Computed values

crystal  theory  V-Si distance (new bond in the first product) [Å]  V-Si Mayer bond order (new bond in the first product)  Hirshfeld charge on the V in the first product [e]  H-Cl distance (new bond in the second product) [Å]  H-Cl Mayer bond order (new bond in the second product)
silylation channel of the gas-phase VCl$_4$ + SiH$_4$ reaction leading to V(SiH$_3$)Cl$_3$ + HCl  ωB97X-D3(BJ)  2.44  0.93  0.27  1.28  0.99